Computed values

r2SCAN+rVV10 predicts that the band of the antisymmetric Si-H stretch of SiH3 bonded to Si (one mode per cell) at the reacting site before the step SiH3* → SiH* + H2(g) (at two bonded surface atoms (Si-SiH3 and Si-H)) on Si(110) with adsorbed H covering the rest of the surface (in-plane cell area of 1.3 nm²) (remark: not checked against measurements; this method's intensities are noisy on Si and Ge, and weak ones by twofold or more) has an integrated IR absorption intensity per cell, polarised along the surface normal of 0.0 km/mol.
HSE06 on r2SCAN geometries predicts that an O atom (bonded to 4 In; 3.57 Å from the defect) at an O vacancy (charge +2; the missing O was bonded to 4 In; nearest metals In at 1.9 Å, In at 2.3 Å, In at 2.6 Å, In at 2.8 Å and In at 3.0 Å) in glassy In2O3 (remark: such values missed their lab check; a learned potential made the glass) has a ¹⁷O quadrupolar coupling constant C_Q of 2.63 MHz.
optB88-vdW//rev-vdW-DF2 gives HN(CH3)2(ads) → N(CH3)2(ads) + H(ads) on Ni-terminated δ-Ni2Si(100) (axes b < a < c) (remark: the same calculation in rev-vdW-DF2 missed its lab check) a transition-state energy relative to the adsorbed reactant of 1.49 eV and an Ea,app (from the gas-phase reactant) of -0.07 eV.
transition-state theory on optB88-vdW//r2SCAN+rVV10 predicts that the reaction [C2H3O2]* + AlMe3 → Me* + [C2H3O2]AlMe2* (AlMe3 = trimethylaluminium) at a full inhibitor layer of acetic acid (bound by AcOH → C2H3O2* + ½ H2; 7.6 per nm²), less one molecule per cell, on clean Ru(0001) (supercell area 1.57 nm², p_gas = 10 Pa) (remark: not checked against measurements; a higher saddle may lie on the way; an unconfirmed saddle; with estimated vibrations) has a decadic logarithm of the rate coefficient in s⁻¹ for reaction out of the adsorbed state at 250 °C of 4.4.
HSE06 ΔSCF on r2SCAN+rVV10 geometries gives a C atom (bonded to 3 H and Al; C-Al 1.96 Å) of intact adsorbed AlMe2Cl on amorphous HfO2 with 6.7 OH per nm² (coverage 0.84 per nm²) (remark: not checked against measurements; one small patch, and a learned potential made the glass) a C 1s binding energy shift relative to C bonded to 3 H and Al in gas-phase AlMe2Cl of -2.36 eV.
PBEsol + harmonic transition-state theory on rescaled r2SCAN geometries and vibrations gives diffusion of interstitial H in Ru-Ti compound RuTi [Pm-3m] (tunneling neglected, 1 bar H2, assuming a dilute solution and no compound formation) (remark: not checked against measurements) a log10 P (permeability in atoms/m/s, T = 100 °C) of 9.4, a log10 P (permeability in atoms/m/s, T = 400 °C) of 13.9 and a log10 P (permeability in atoms/m/s, T = 800 °C) of 16.0.
DFT-r2SCAN predicts that substitutional Al on the Si site in 4H-silicon carbide (charge-state-specific ground-state geometry) (remark: not checked against measurements) has a defect relaxation volume in charge state -1 at EF = E_VBM of 3.7 Å3, a relaxation volume for q = -1, EF at the CBM of 3.3 Å3, a dΔE_f/dε for (001) in-plane biaxial strain (positive in tension), q = -1, εF = 0 at the VBM of -63 meV/% and a strain derivative of the defect formation energy under uniaxial tension along [100], charge state -1, Fermi level at the VBM of -25 meV/%.
DFT-r2SCAN predicts that an O atom (bonded to 3 In and 1 Ga; 3.99 Å from the defect) at an O vacancy holding one H (charge +1; as H on metal; the missing O was bonded to 3 In and 1 Ga; nearest metals Ga at 1.9 Å, In at 2.2 Å, In at 2.4 Å, In at 2.5 Å and Ga at 3.4 Å) in a-In–Ga–Zn–O with cation ratio In:Ga:Zn = 2:1:2 (remark: not checked against measurements; a learned potential made the glass; without the cell's charged background, about 0.2 eV higher per unit of positive charge; with the core hole its sign may differ) has an initial-state O 1s binding energy relative to the average for oxygen in the defect-free film of 0.34 eV and an initial-state O 1s core-level binding energy shift relative to the same atom in the defect-free structure of 0.03 eV.
DFT-r2SCAN predicts that an O atom (bonded to 1 In and 2 Ga; 2.86 Å from the defect) at interstitial H (charge -1; as H on metal; nearest metals Zn at 1.6 Å, In at 2.3 Å, In at 2.6 Å, Ga at 3.4 Å and In at 3.6 Å) in a-In–Ga–Zn–O with cation ratio In:Ga:Zn = 2:2:1 (remark: not checked against measurements; a learned potential made the glass; usually not the lowest form at this charge; without the cell's charged background, about 0.2 eV higher per unit of positive charge; with the core hole its sign may differ) has an initial-state O 1s binding energy relative to the average for oxygen in the defect-free film of 0.07 eV and an initial-state O 1s core-level binding energy shift relative to the same atom in the defect-free structure of -0.08 eV.
ωB97X-D3(BJ) gives gaseous CHFClI⁺ (doublet, cation of: chlorofluoroiodomethane) a Cl–C–I angle of 94 °, a F–C–H angle of 114 °, a F–C–I angle of 112 ° and a H–C–I angle of 109 °.
RPBE + defect scattering theory predicts that interstitial Si in ZrSi [Cmcm] (remark: not checked against measurements; may not be converged with the cell's size) has a Δρ0,avg/c in the dilute limit of 29.2 μΩ cm per at.%.
scalar-relativistic r2SCAN predicts that an isolated P⁰–S⁰ atom pair (lowest electronic state identified) has an E_HOMO at R = 1.5 Å of -3.66 eV, an E_HOMO at R = 1.6 Å of -3.98 eV and an E_HOMO at R = 1.8 Å of -4.61 eV.
B2GP-PLYP-D3(BJ)//ωB97X-D3(BJ) gives the gas-phase dissociative ionization e⁻ + guan → CH3CHNC(N(CH3)2)NCH(CH3)2 + CH3⁺ + 2 e⁻ (parent molecule: the neutral radical of the N,N'-diisopropyl-2-dimethylamidoguanidinato ligand) (remark: not checked against measurements) a thermochemical threshold at 0 K of 10.49 eV.
DD-RSH-CAM gives substitutional Na on the Nb site in trigonal LN a (+1/0) donor level above the valence band of 2.51 eV, a (+1/0) donor level below the conduction band of 3.78 eV, a (0/-4) transition level above the valence band of 2.76 eV and a (0/-4) transition level below the conduction band of 3.53 eV.
ωB97M-V/SMD//B3LYP-D4 predicts that HCl + InCl2(AsH2)(H2O) → AsH3 + InCl3(H2O) (in water) (1 M in pure H2O, no dissociation, no explicit solvent waters) (remark: checked against only a few measurements) has a reaction free energy at 25 °C of -31.0 kJ/mol and an electronic reaction energy ΔE of -27.2 kJ/mol.
r2SCAN+rVV10 gives the reaction OH* + H2 → H* + H2O on amorphous-like RuO2 layer on Ru(0001) with 3.8 surface OH per nm² (modelling Ru's native oxide) (A = 1.57 nm² per cell) (remark: one patch of a glass that a learned potential made) a length of the new Ru-H bond in the product of 1.59 Å.